Simulation summary

crystal; case; functional; remark; result
M-phase (P21/c) ZrO2 (110) film with 8 layers of metal ions and vacuum on both sides; with 2 × (O replaced by 2 F) on each face per 39 Å² cell; r²SCAN+rVV10; "the same calculation in HSE06 missed its lab check; the k-mesh can miss a band edge"; IP (bulk VBM, average of both sides) 9.66 eV
free-standing HfO2 slab (parent phase: polar orthorhombic Pca21, orientation: (001), cation layers: 6); polar axis c, at +3% biaxial strain, with 1 × (OH⁻ added on the positive face and H⁺ added on the negative face) per 28 Å² cell; one-shot HSE06 on r²SCAN+rVV10 orbitals and geometries; "this method missed its lab check; sensitive to the arrangement of H; the k-mesh can miss a band edge"; "bulk-referenced ionization potential of the positively polarized surface 7.65 eV; E_vac − E_VBM(bulk) at the negative polar surface 7.12 eV"
free-standing Hf0.5Zr0.5O2 slab (parent phase: polar orthorhombic Pca21, orientation: (110), cation layers: 8); polar axis c, Hf and Zr in alternate planes, with 1 HF taken up on each face per 37 Å² cell; HSE06 on r²SCAN+rVV10 geometries; "not checked against measurements; sensitive to the arrangement of H; the k-mesh can miss a band edge"; "ionisation energy I (mean of top and bottom faces) 8.23 eV; electron affinity averaged over both surfaces 2.59 eV; theoretical energy gap (counting any surface states) 5.64 eV"